DFT results

Task: estimate the r²SCAN result for MAX-phase Ti2GeC.
Answer: lowest principal resistivity ρ_min at 300 K (phonon scattering only) 16.75 μΩ-cm, maximum-to-minimum directional resistivity ratio 1.37, r2SCAN electron-phonon resistivity at 77 K in the Ziman approximation 2.33 μΩ-cm, temperature coefficient of the phonon-limited resistivity at 300 K in r2SCAN 0.402 % per K, Drude relaxation time at 300 K (r2SCAN) 12.1 fs and ħω_p (r²SCAN) 4.69 eV